crystal & case & method & remark & (+2/0) charge transition level above the VBM of amorphous In$_3$GaZn$_2$O$_8$ [eV] \\
\hline
an O vacancy near the interface of amorphous HfO2 on amorphous In3GaZn2O8 & 2.9 Å into the amorphous In3GaZn2O8 from interface 1, at a site bonded to 2 Ga + 2 In & DFT-r2SCAN & one site in one model; one charge is only metastable; the glass itself may hold the carrier; includes a wider rearrangement of the stack; not converged with the cell's size; a lower structure may be missing; the same calculation in HSE06 missed its lab check & 1.75 \\